isolated slab with 3 metal-atom layers built from bulk P21/c HfO2 in the (111) orientation, clean slab with optimized in-plane lattice vectors, areas as cleaved
functional: HSE06 on r2SCAN+rVV10 geometries
remark: not checked against measurements; the k-mesh can miss a band edge
electron affinity (from the bulk band edge, mean of both faces): 2.41 eV

free-standing (101) slab of tetragonal (P42/nmc) Hf0.5Zr0.5O2 with 8 cation layers, indices based on a 3.6 × 3.6 × 5.2 Å unit cell, layered Hf/Zr ordering, 4 adsorbed H2O per face, 45 Å² surface cell
functional: one-shot HSE06 on r2SCAN+rVV10 orbitals and geometries
remark: not checked against measurements; sensitive to the arrangement of H; the k-mesh can miss a band edge
electron affinity (from the bulk band edge, mean of both faces): 0.47 eV

free-standing (111) slab of polar orthorhombic (Pca21) ZrO2 with 3 cation layers, polar along c, both faces bare
functional: one-shot HSE06 on r2SCAN+rVV10 orbitals and geometries
remark: not checked against measurements; the k-mesh can miss a band edge
electron affinity (from the bulk band edge, polarization's positive face): 2.06 eV
electron affinity (from the bulk band edge, polarization's negative face): 2.84 eV